Computed values

When ordered MnSe<sub>0.125</sub>Te<sub>0.875</sub> in P3m1 is calculated with PBEsol (remark: not the ground state), the atomic volume is 29.7 Å³/atom.

When MgSn3 in Pm-3m is calculated with LDA, the atomic volume is 24.1 Å³/atom.

We ran r2SCAN on In<sub>4</sub>PNSb<sub>2</sub> in Amm2 and found that its atomic volume is 27.0 Å³/atom.

When CdIn<sub>2</sub>SnO<sub>6</sub> in R3 (+1.5% uniaxial strain parallel to [1-100]) is calculated with r2SCAN, the atomic volume is 12.9 Å³/atom.

When ordered Cs<sub>0.2</sub>K<sub>0.8</sub>F in C2/m is calculated with PBEsol+D3(BJ), the atomic volume is 19.0 Å³/atom.

We ran HSE06 on InGa3P2As2 in R3m and found that its atomic volume is 22.9 Å³/atom.

We ran r2SCAN on Ba<sub>2</sub>MgSb<sub>2</sub> in Cmc2<sub>1</sub> and found that its atomic volume is 38.8 Å³/atom.

We ran BLYP on Ti3MoIr2 in Cmmm (+1% biaxial strain in the (001) plane) and found that its atomic volume is 15.9 Å³/atom.